Simulation summary

At the PBE+D3(BJ) level, a two-dimensional crystal of HfSTe (two layers, parallel, S over Te) shows a density of states within about 0.2 eV of the Fermi energy of 0.323 states/eV per atom and an interlayer binding energy of the bilayer of 0.276 J/m2.